Q: What does MACE-MPA-0 (machine-learned potential) give for Mg2RhSi (P63/mmc)?
A: The G_VRH is 60.40 GPa, the polycrystalline Young's modulus (Hill) is 150.4 GPa, the single-crystal elastic constant C11 is 197.7 GPa, the single-crystal elastic constant C12 is 95.19 GPa, the single-crystal elastic constant C13 is 41.93 GPa and the single-crystal elastic constant C33 is 153.2 GPa.

Q: What does r²SCAN give for the (10-10) surface of Nb6FeAs2 (P-62m) (12.2 Å film)?
A: The density of electronic states g(E) within roughly 0.2 eV on either side of the Fermi level is 0.705 states/eV per atom.

Task: estimate the r²SCAN result for tetragonal Ta₅WRu₄ (P4/mmm).
Answer: lattice parameter a 3.196 Å, lattice parameter c 15.61 Å, density ρ 15.55 g/cm3, mean nearest-neighbour distance 2.733 Å and smallest interatomic separation 2.721 Å

Task: estimate the optB86b-vdW result for As substituting for Te in KTlTe2 (I4/mcm) (1 in 16) (remark: doubtful: it includes the strain energy of another functional's geometry).
Answer: substitutional energy 1.48 eV

Q: What does mTASK give for monoclinic ordered PbS₀.₅Se₀.₂₅Te₀.₂₅ (Pm)?
A: The calculated max. energy gap near EF is 1.189 eV and the calculated highest occupied to lowest unoccupied eigenvalue gap is 1.189 eV.

Task: estimate the GGA-PBEsol result for orthorhombic ordered Cu₃Ag₂Zn₀.₅Cd₀.₅ (Amm2).
Answer: enthalpy of formation 0.06 eV/atom

Task: estimate the HSE result for LiBaBiICl5 (P1).
Answer: calculated bandgap energy 4.34 eV

Task: estimate the GW (G0W0 from r2SCAN) result for a neutral Si-on-Mn antisite (site 2 of 2) in Na2MnSiSe4 (P-4) (32-atom cell).
Answer: calculated max. energy gap near EF 2.470 eV and calculated highest occupied to lowest unoccupied eigenvalue gap 2.470 eV

Task: estimate the TM result for the hexagonal platinum (10-10) surface (P6₃/mmc) (9.5 Å film).
Answer: workfunction 5.53 eV
As measured, Pt (Fm-3m) has a work function of 5.3 eV (electrode metal).

Q: What does GGA-PBEsol give for Zn_Ni (site 1 of 3) in tetragonal CoNi₃CuAl₅ (P4mm) (1 in 12)?
A: The lattice parameter a is 2.863 Å, the lattice parameter c is 14.61 Å, the average distance from the impurity site to the 8 nearest atoms is 2.567 Å and the ΔV_atom/V_atom is 1.006 %.

Q: What does DD-r2SCANH give for neutral V_Se (next to 3 Ba, 1 Pb and 2 Sr) in monoclinic Ba₂SrPbSe₄ (P2/m) (32-atom cell)?
A: The calculated max. energy gap near EF is 1.490 eV and the calculated highest occupied to lowest unoccupied eigenvalue gap is 1.481 eV.

Task: estimate the r²SCAN result for the tetragonal SrLaGe₄ (100) surface (I-4m2) (6.7 Å film).
Answer: density of electronic states g(E) within roughly 0.2 eV on either side of the Fermi level 0.463 states/eV per atom

Task: estimate the GGA-PBEsol result for Ir_Sn in pyrite-type tin dioxide (Pa-3) (1 in 8).
Answer: calculated max. energy gap near EF 0.518 eV and calculated highest occupied to lowest unoccupied eigenvalue gap 0.000 eV
In the lab, undoped SnO2 (rutile, P42/mnm) shows a band gap of 3.54 eV (298 K, direct).

Task: estimate the optB88-vdW result for rhombohedral Ti₂AlN (R3m).
Answer: density of electronic states g(E) within roughly 0.4 eV on either side of the Fermi level 0.470 states/eV per atom

Q: What does GGA-PBEsol give for trigonal ZrP₂O₆F₂ (P-3m1)?
A: The electron band mass is 1.02 m0.

Q: What does LDA give for triclinic ordered BeAl₀.₅Ga₀.₅SiN₃ (P1)?
A: The enthalpy of formation is -1.37 eV/atom.

Task: estimate the GGA-PBEsol result for Hg_Ga (11-fold site) in trigonal Co₂Ga₃ (P-3m1) (5.56% Hg).
Answer: density of electronic states g(E) within roughly 0.4 eV on either side of the Fermi level 0.800 states/eV per atom

Task: estimate the r²SCAN result for neutral Mgᵢ in rhombohedral MgNi₂AsO₆ (R3) (40-atom cell).
Answer: density of electronic states g(E) within roughly 0.4 eV on either side of the Fermi level 0.189 states/eV per atom, spin polarization ratio near the Fermi energy 97.60 %, total spin magnetic moment of the cell 14 μ_B and maximum spin magnetic moment on a single atom 1.554 μ_B

Q: What does r²SCAN give for orthorhombic Sn₂CdTeS₂ (Cmcm)?
A: The average nearest-neighbor distance around Te (CN = 6) is 3.060 Å.

Task: estimate the GGA-PBEsol result for orthorhombic WMo₂Ge₆ (Immm).
Answer: enthalpy of formation -0.17 eV/atom

Q: What does HSE give for the tetragonal Sc₂Au₃Ag (110) surface (P4mm) (5.0 Å film)?
A: The workfunction is 3.84 eV.

Task: estimate the HISS result for the monoclinic Au₉Sn (100) surface (C2/m) (18.6 Å film).
Answer: workfunction 5.09 eV

Task: estimate the GGA-PBEsol result for cubic Fe₄PtPd (F-43m).
Answer: lattice parameter a 6.654 Å

Q: What does HSE give for a neutral Zn vacancy in BeZnTe2 (P-4m2) (32-atom cell) (remark: doubtful: a hybrid seldom loses a moment, so this one has probably kept a false state from its start)?
A: The calculated max. energy gap near EF is 2.374 eV, the calculated highest occupied to lowest unoccupied eigenvalue gap is 0.000 eV, the total spin magnetic moment of the cell is 0.000 μ_B and the maximum spin magnetic moment on a single atom is 0.000 μ_B.

Q: What does r²SCAN give for neutral Cu_Zn (site 1 of 3) in tetragonal Y₂Cu₃Zn₄Al (P-4m2) (40-atom cell, from the pure elements)?
A: The defect formation enthalpy ΔHf is 0.43 eV.

Q: What does HSE give for neutral Cuᵢ in orthorhombic Pb₄SnTe₅ (Immm) (30-atom cell)?
A: The calculated max. energy gap near EF is 0.877 eV and the calculated highest occupied to lowest unoccupied eigenvalue gap is 0.000 eV.
In the lab, Pb0.8Sn0.2Te (alloy, Fm-3m) shows a band gap of 0.21 eV (300 K, p-type, electrolyte contact, near-surface region, capacitance-voltage extrapolation).

Task: estimate the SCAN+rVV10 result for Ra_Cs in orthorhombic cesium tetrafluoroborate (Pnma) (1 in 4) (remark: doubtful: it includes the strain energy of another functional's geometry).
Answer: substitutional energy 1.31 eV

Task: estimate the BLYP result for neutral Bi_Ti in tetragonal CuTi₂Bi₃ (P-4m2) (24-atom cell).
Answer: density of electronic states g(E) within roughly 0.4 eV on either side of the Fermi level 0.693 states/eV per atom

Task: estimate the MACE-MPA-0 (machine-learned potential) result for the orthorhombic Nb₈Fe (001) surface (Fmmm) (13.6 Å film).
Answer: surface energy σ 2.18 J/m²

Q: What does HSE give for the cubic Fr₃FeF₆ (110) surface (Fm-3m) (13.5 Å film)?
A: The magnetic moment per atom is 0.50 μB/atom.

Task: estimate the GGA-PBEsol result for the orthorhombic NiSiSe (010) surface (Pca2₁) (11.4 Å film).
Answer: surface energy σ 0.73 J/m²

Task: estimate the MN12-SX result for Nb_Ta in rhombohedral Ba₂LaTaO₆ (R-3) (14.3% Nb).
Answer: calculated max. energy gap near EF 5.221 eV and calculated highest occupied to lowest unoccupied eigenvalue gap 5.221 eV